First-principles data

C16H20B2N2 (space group P-1); G0W0@r²SCAN; calculated E$_g$,dir − E$_g$ (G0W0, no excitonic effects): 0.19 eV
Mg$_2$HfZr$_3$N$_6$ (space group C2/m, monoclinic); DFT (PBEsol); average volume per atom: 11.3 Å^3/atom
YAl$_3$Ge$_3$ (space group R$\bar{3}$, rhombohedral); r2SCAN meta-GGA; magnetization M: 0.00 μB per atom
SrGa$_2$ (space group P6/mmm, hexagonal); r2SCAN meta-GGA; B$_0$: 48 GPa